Simulation summary

H interstitial near where HfO2 meets the (0001) face of GaN, HfO2/GaN(000-1) (N face) interface 2, 0.1 Å into the GaN, 1 N bonded at q = +1, 2 Hf bonded at q = -1
functional: DFT (r2SCAN)
remark: one site in one model; the same calculation in HSE06 missed its lab check
+1/-1 CTL relative to the GaN VBM: 2.27 eV

H interstitial near where SiO2 meets the (1-100) face of GaN, 2.9 Å from interface 2 in a-SiO2, bonded to 1 O for q = +1 and to 2 Ga for q = -1
functional: HISS
remark: one site in one model; one charge is only metastable; its depth differs with its charge; the same calculation in HSE06 missed its lab check
+1/0 CTL relative to the GaN VBM: 5.32 eV
+1/-1 CTL relative to the GaN VBM: 4.13 eV

V_Ga close to the coherent Al0.25Ga0.75N/GaN(0001) heterointerface, Al0.25Ga0.75N strained to GaN, 4.2 Å into the Al0.25Ga0.75N from interface 1, the Ga face, (0001), of GaN against Al0.25Ga0.75N
functional: TASK
remark: one site in one model; one charge is only metastable; the defect moves or rebonds away from this site; the same calculation in HSE06 missed its lab check
+4/+3 CTL relative to the GaN VBM: -0.47 eV

an N vacancy with added H near the interface of Al2SiO5 on GaN(0001), 1.5 Å into the GaN from interface 1, the Ga face, (0001), of GaN against Al2SiO5
functional: HISS
remark: one site in one model; a metastable level in HSE06; the passivant doesn't stay bonded at the defect; includes a wider rearrangement of the stack; its depth differs with its charge; the same calculation in HSE06 missed its lab check
+4/+3 CTL relative to the GaN VBM: 3.21 eV
+3/+2 CTL relative to the GaN VBM: 1.34 eV
+2/+1 CTL relative to the GaN VBM: 3.73 eV

an N vacancy near the interface of Al2O3 on GaN(0001), 0.9 Å into the GaN from interface 2, the N face, (000-1), of GaN against Al2O3
functional: hybrid DFT (HSE06)
remark: one site in one model; one charge is only metastable; this method missed its lab check
+1/0 CTL relative to the GaN VBM: 3.43 eV
0/-1 CTL relative to the GaN VBM: 3.86 eV

F on N's site near the interface of Si3N4 on the polar faces of GaN, 3.2 Å into the GaN from interface 1, the Ga face, (0001), of GaN against Si3N4
functional: hybrid DFT (HSE06)
remark: one site in one model; this method missed its lab check
+2/0 CTL relative to the GaN VBM: 2.53 eV

V_Ga close to the coherent Al0.5Ga0.5N/GaN(0001) heterointerface, Al0.5Ga0.5N strained to GaN, 1.6 Å into GaN from interface 2, N-polarity (000-1) face of GaN touching Al0.5Ga0.5N, 4 bonds to N
functional: hybrid DFT (HSE06)
remark: one site in one model; a metastable level; a broken-symmetry spin state; this method missed its lab check
+1/0 CTL relative to the GaN VBM: 0.69 eV
energy from the +1/0 defect transition level up to the GaN CBM: 2.52 eV
+1/0 CTL relative to the Al0.5Ga0.5N VBM: 1.00 eV
energy from the +1/0 defect transition level up to the Al0.5Ga0.5N CBM: 3.14 eV